DFT results

r²SCAN+rVV10, without spin-orbit coupling, averaged at 300 K, over all directions predicts that BiNaO4Ti [P21/c] has an average effective mass of holes of 2.71 m₀. DFT-r2SCAN predicts that a neutral missing O atom in orthorhombic Bi2O5Si [Cmc21] (O-rich) has a defect formation energy of 3.83 eV. r²SCAN+rVV10 gives a (012)-oriented surface of Bi15GdSe16Te16 [P1] a surface energy of 0.37 J/m^2. DFT-r2SCAN predicts that Bi4Ga5O18Rh3 [P2] has a V/N of 13.3 Å^3/atom. r²SCAN+rVV10 gives a neutral missing Se atom in CdLu2Se4 [Imma] a change in total supercell magnetisation on introducing a vacancy of 0.00 μB. r²SCAN, against HSE06's band edges gives the H interstitial in Mg3Te4Zn [P-43m] a donor CTL below the CB minimum of 1.39 eV, an acceptor charge transition level referenced to the VBM of 1.38 eV, a deepest defect level measured from the nearest band edge of 1.38 eV and an E_f(H_i⁺, EF = E_VBM) of 0.63 eV. DFT-r2SCAN gives Rh5HgSn6 [P4/mmm] a magnetic moment per atom of 0.00 μB/atom. r²SCAN+rVV10 gives Cu2Se2SnTe2Zn [C2] a V/N of 25.4 Å^3/atom.